First-principles data

Within transition-state theory on r2SCAN+rVV10 (no better than guessing on published processes), the initial uptake of MoO2Cl2 after the inhibitor (dimethylamino)trimethylsilane (100 Pa; a full layer wherever it stays) on TiN(111), with a full layer of NH in the places of the next N versus amorphous HfO2 with 6.7 OH per nm² (precursor at 10 Pa) (remark: this method missed its lab check on sticking probabilities; first steps on ideal surfaces, not a film's selectivity; one patch of a glass that a learned potential made; the limits are for a further step that takes 1 s or no time; this approach missed its lab check on selectivity) is found to have a lower limit of log10 of the uptake rate on NH-covered TiN over that on HfO2 (250 °C) of -2.4 and a upper limit of log10 of the uptake rate on NH-covered TiN over that on HfO2 (250 °C) of 1.6.